Calculated properties

α-cristobalite SiO2(101) with 4.9 single silanols per nm², C atom (in C4H12N2Sn; bonded to 3 H and N; C-N 1.44 Å) of the adsorbed product of the step O-Sn(NMe2)3* + H → O-Sn(NMe2)2* + HNMe2 (earlier: Sn(NMe2)4 binds at O-H and loses NMe2 as HNMe2), coverage 0.61 per nm²; PBEsol ΔSCF on r²SCAN+rVV10 geometries (remark: its lab check passed, but had no case like this; the product may have lower forms); core-level C 1s binding energy (from the vacuum level of the adsorbate-free surface, calibrated to one measured line): 291.49 eV